Simulation summary

alpha-quartz silicon dioxide in P3221, N_i, in its lowest form at each charge by r2SCAN (remark: not checked against measurements) -> charge-state transition level (+/0) referenced to the VBM 1.45 eV, pressure derivative of the (+1/0) level position above the valence-band maximum 23 meV/GPa, pressure coefficient of the energy separation from the (+1/0) level up to the CBM 71 meV/GPa
ClF3/α-Al2O3(0001) (clean surface), coverage 0.73 per nm², intact by HSE06-D3//r2SCAN+rVV10 (remark: not checked against measurements; at best metastable, as a reacted form is lower in r2SCAN+rVV10) -> adsorption energy E_ads (negative = exothermic) -1.11 eV
bare TiN(100), inhibitor layer of 1,3-dimethylimidazol-2-ylidene (bound by IMe → C5H7N2* + ½ H2), 1.78 nm² cell by r2SCAN+rVV10 (remark: this method missed its lab check on layers' densities and losses) -> saturation uptake per unit area, until sites run out or further molecules gain over 0.5 eV less than the first 3.4 molecules per nm²
gaseous Zr(MeCp)Br3 by PBE0-D3(BJ) -> μ 4.47 D, highest occupied molecular orbital eigenvalue, ε_HOMO -7.56 eV, computed HOMO–LUMO gap 5.38 eV, E_ZPE 302.4 kJ mol⁻¹, entropy at 298 K and standard pressure 487 J/(mol K), ω of the strongest IR band (harmonic) 839 cm⁻¹
copper dialuminide in I4/mcm, C_i migration by r2SCAN+rVV10 on rescaled r2SCAN geometries (remark: not checked against measurements) -> classical energy barrier to three-dimensional migration (no ZPE) 2.14 eV, migration energy E_m for three-dimensional diffusion including r2SCAN ZPE 2.12 eV
the gas-phase reaction Rh(MeCp)(CO)2 + H2 → RhH(CO)2 + MeCpH by r2SCAN-D4//PBE0-D3(BJ) (remark: not checked against measurements) -> heat of reaction at 298 K (ΔH, negative if exothermic) 184.1 kJ mol⁻¹
gas-phase reaction HF + Si(CH3)(OSiH3)3 → CH4 + SiF(OSiH3)3, second reactant: a molecular model of a methyl; surface modeled: a low-k organosilicate by ωB97X-D3(BJ) -> reacting H-F bond length in reactant 1 0.93 Å, Mayer bond order of the reacting H-F bond in the first reactant 0.97, length of the reacting Si–C bond in the second reactant 1.84 Å, Mayer bond order of the second reactant's reacting silicon–carbon bond 1.22, partial atomic charge (Hirshfeld) on the reacting silicon of the second reactant 0.57 e
lanthanum- and silicon-doped Pca2_1 Hf0.5Zr0.5O2 with the two dopants on 12.5% and 6.25% of the cation sites respectively and 3.12% of the O sites vacant for charge compensation, stress-free, one quasi-random Hf13Zr13La4Si2O62 cell by r2SCAN+rVV10 -> ρ 7.571 g/cm3, effective polar phonon wavenumber 277 cm⁻¹